DFT results

- ThCl4 (thorium tetrachloride) (I4_1/amd), (110)-oriented surface, film 17.9 angstroms in thickness: rev-vdW-DF2 (remark: doubtful: it includes the strain energy of another functional's geometry) surface energy 0.40 J/m2
- ordered Cd0.5Zn0.5S (11-20) surface (P3m1), film 5.9 angstroms in thickness: DFT-PBEsol mean nearest-neighbour distance 2.347 Å, z_max − z_min of the slab's atomic positions 4.480 Å, min. internuclear distance 2.238 Å
- In3P2As (I4/mmm), Zn_In (next to 1 As and 5 P), 1 of 15 replaced: DFT-PBEsol density of states within about 0.4 eV of the Fermi energy 0.477 states/eV per atom
- Al3Zn2 (001) surface (Immm), film 21.2 angstroms in thickness: optB88-vdW calculated band gap 0.00 eV
- Bi7Sb (R-3m), dopants far apart: PET-OMAD-S (machine-learned potential) (remark: doubtful: the cell, or its vacuum, may be too small for this result) defect pairing energy (negative when pairing is favourable) -0.005 eV
- ordered Hf0.5Zr0.5NCl, neutral V_Hf in a sheet, 24-atom supercell: DFT-PBEsol (remark: doubtful) work function φ 6.62 eV
- Sn2Ge2S4TeSe3, sheet: revPBE+D3 (remark: doubtful) work function φ 5.36 eV
- ordered Al0.5In0.5 (P4/mmm): DFT-PBE (remark: doubtful: it includes the strain energy of another functional's geometry) mixing enthalpy (reference states: In and Al, both in space group I4/mmm) 189.2 meV/atom
- Y2CaTe2Se2 (P2/m): DFT-r2SCAN (remark: doubtful: it includes the strain energy of another functional's geometry) E_f -1.98 eV atom⁻¹
- CsAlMo2O8 (cesium aluminum molybdate) (P-3m1), neutral V_O (4-fold site), 36-atom supercell, elemental reference states: DFT-r2SCAN (remark: doubtful: it includes the strain energy of another functional's geometry) defect formation energy 4.80 eV
- LaKTe2 (R-3m), neutral K_i, 28-atom supercell, elemental reference states: SevenNet-0 (machine-learned potential) defect formation energy 0.08 eV
- RhCuAl2 (P4/mmm): DFT-PBE bulk modulus B 150 GPa